compound; symmetry; system; functional; out-of-plane strain ε_⊥ for the (001) orientation [%]
ordered Si₀.₂₅Ge₀.₇₅O₂; P-4; +2.4% biaxial strain in the (001) plane; HSE06; -1.723